DFT results

Within PBEsol, sulfur on the phosphorus site (S_P) (next to 3 Ti and 3 V) in trigonal C2P2TiV3 (P3m1) (1 out of 8) is found to have a DOS within ~0.4 eV of EF of 0.413 states/eV per atom.

Within r²SCAN, hexagonal MgNSc2(11-20) surface (P63/mmc) (8.0 Å thick) is found to have a DOS within ~0.2 eV of EF of 0.955 states/eV per atom.

Within PBEsol, tetragonal Ga2Pt2Zn (P4/mbm) (remark: without LO-TO splitting) is found to have a highest-frequency Γ mode without LO–TO splitting of 239 cm^-1.

Within HSE06, Zr substituting for Nb (site 3 of 3) in Ta7Nb5 (Cmmm) (1 in 10) is found to have an energy of substitution of 0.54 eV.

Nickel on the manganese site (Ni_Mn) in cubic GaMnRh2 (Fm-3m) (with 25% nickel) was studied in LDA, where its DOS within ~0.4 eV of EF equals 0.750 states/eV per atom, its spin polarization ratio near the Fermi energy equals 29.02 %, its total spin magnetic moment of the cell equals 13.71 μ_B and its largest atomic spin magnetic moment equals 3.277 μ_B.

hexagonal BaInRh2 (P63/mmc) was studied in PBEsol, where its computed E_gap equals 0.00 eV.

Antimony on the tin site (Sb_Sn) in rhombohedral Co4Ga3Sn (R-3m) (1 out of 4) was studied in r²SCAN, where its DOS within ~0.4 eV of EF equals 0.392 states/eV per atom, its spin polarization ratio near the Fermi energy equals 12.28 % and its largest atomic spin magnetic moment equals 0.821 μ_B.

Arsenic on the phosphorus site (As_P) in tetragonal magnesium germanium phosphide (MgGeP2) (I-42d) (1 out of 16) was studied in SevenNet-l3i5 (machine-learned potential), where its energy of substitution equals 0.13 eV.

rhombohedral Co3Ga3Ge (R-3m) was studied in PBEsol+DMFT, where its largest lasting magnetic moment of any d shell in the paramagnetic regime equals 0.267 μ_B and its max. d-shell μ_inst equals 1.367 μ_B.

orthorhombic ordered Mg0.5Cd0.5S(010) surface (Pmmn) (10.6 Å thick) was studied in HSE06, where its ionization potential equals 5.93 eV.

tetragonal Ga2MoTi2 (P4/mbm) was studied in SevenNet-0 (machine-learned potential) (remark: without LO-TO splitting), where its highest-frequency Γ mode without LO–TO splitting equals 294 cm^-1.

A neutral P-on-S antisite (site 1 of 3) in Li3PS4 (Pmn21) (32-atom cell) was studied in WC, where its total spin magnetic moment of the cell equals 1 μ_B and its largest atomic spin magnetic moment equals 0.277 μ_B.